Task: estimate the HSE06 result for substitutional Ge on the Mo site in freestanding 2H-MoS2 monolayer (remark: a lower bound, as the guest's own compounds aren't counted; not checked against measurements).
Answer: ΔEf, neutral charge state, Mo-rich, Ge supplied by diamond-cubic Ge 5.69 eV and ΔEf, neutral charge state, S-rich, Ge supplied by diamond-cubic Ge 2.77 eV

Task: estimate the r2SCAN+rVV10 result for Ir_3 cluster on hydroxylated α-Al2O3(0001) with 15.3 bridging OH groups per nm² (lowest-energy 2D structure, lying flat) (remark: the flat form isn't level).
Answer: min. d(Ir–Ir), intracluster 2.25 angstrom, d_min(O_surf) 2.12 angstrom, qB(cluster) -0.13 e, Hirshfeld-partitioned net spin moment on the supported cluster 3.0 Bohr magnetons and E_adh, frozen free-cluster reference (positive = bound) 2.48 eV

Task: estimate the PBE0-D3(BJ)//ωB97X-D3(BJ) result for the gas-phase DEA channel AlCl(NiPr2) + e⁻ → AlCl⁻ + NiPr2 (remark: not checked against measurements).
Answer: thermochemical threshold at 0 K 1.60 eV

Q: What does transition-state theory on r2SCAN+rVV10 give for the reaction Hf(MeCp)2Me(OMe) → Hf(MeCp)2(OMe)* + Me* (Hf(MeCp)2Me(OMe) = methoxo(methyl)bis(methylcyclopentadienyl)hafnium) at a full inhibitor layer of acetylacetone (enol) (bound by Hacac → C5H7O2* + ½ H2; 2.7 per nm²), less one molecule per cell, on bare tungsten(110) (1.48 nm² periodic slab, gas held at 10 Pa) (remark: not checked against measurements; no saddle was found; the products lie above the transition state; with estimated vibrations)?
A: The log10 of the site-normalized forward reaction rate in s⁻¹ at 250 °C, treating the reaction as irreversible is 1.4.